the aqueous cleavage of the Si-N bond of the silicon-rich nitride cluster model Si(SiH3)2(NH2)-NHSiH3 by HF2⁻ (3 further explicit waters, etchant at 1 mol/L, associative path) was studied in ωB97M-V/SMD//B3LYP-D4 (remark: this method missed its lab check; in ωB97M-V/SMD it lies below a neighboring minimum, so is no barrier from that side), where its activation free energy from the separated reactants to the first transition state (Si–F bond formation) at 25 °C equals 27.9 kJ/mol and its G(TS3, H transfer) − G(isolated reactants) at 25 °C equals 8.4 kJ/mol.
Within LC-ωPBE-D3(BJ)/SMD//B3LYP-D4, Si–Si bond cleavage by water in the Si cluster model SiH(SiH3)2-SiH3 in the aqueous phase (6 further explicit waters, in pure water, associative path) (remark: this method missed its lab check; in ωB97M-V/SMD it lies below a neighboring minimum, so is no barrier from that side) is found to have a first transition-state Gibbs energy referenced to infinitely separated reactants (silicon–oxygen bond formation and 2 hydrogen transfers, 25 °C) of 105.0 kJ/mol.